Simulation summary

Ba2CoO4 (P21/c) by r²SCAN+U => modulus of rigidity (G) 31 GPa, E 81 GPa
manganese distannide (MnSn2) (I4/mcm) by r²SCAN => modulus of rigidity (G) 42 GPa, E 101 GPa
cubic BaO3V by r²SCAN => modulus of rigidity (G) 109 GPa, E 274 GPa
C3Ti2V2 (R-3m) by r²SCAN => modulus of rigidity (G) 152 GPa, E 377 GPa
Na2Cd(SO4)2·2H2O (P21/c) by r²SCAN+rVV10 => modulus of rigidity (G) 20 GPa, E 53 GPa
Cu3RhTi8 (P4/mmm) by r²SCAN => modulus of rigidity (G) 66 GPa, E 171 GPa
PbSnO4 (Cmmm) by r²SCAN => modulus of rigidity (G) 71 GPa, E 188 GPa
silver bismuth sulfide (AgBiS2) (R-3m) by r²SCAN => modulus of rigidity (G) 18 GPa, E 50 GPa
B3O6Sc (Ibam) by r²SCAN => modulus of rigidity (G) 74 GPa, E 193 GPa
SrV8O20 (P1) by r²SCAN+U => modulus of rigidity (G) 33 GPa, E 84 GPa
TaSb2 (C2/m) by r²SCAN => modulus of rigidity (G) 79 GPa, E 190 GPa
CoNbSi (Pnma) by r²SCAN => modulus of rigidity (G) 141 GPa, E 352 GPa
MnPt4 (Cmmm) by r²SCAN => modulus of rigidity (G) 88 GPa, E 236 GPa
AsNiSb (P2_13) by r²SCAN => modulus of rigidity (G) 57 GPa, E 146 GPa
PdZnZr6 (I4/mmm) by r²SCAN => modulus of rigidity (G) 45 GPa, E 118 GPa
C2Mn5 (C2/c) by r²SCAN => modulus of rigidity (G) 80 GPa, E 201 GPa